| crystal | symmetry | theory | shear modulus of elasticity [GPa] | Young's modulus [GPa] |
|---|---|---|---|---|
| KGaGe | P63/mmc | r²SCAN+rVV10 | 27 | 64 |
| Cs2HfF6 | P-3m1 | r²SCAN+rVV10 | 15 | 38 |
| WH2 | Fm-3m | r²SCAN | 100 | 265 |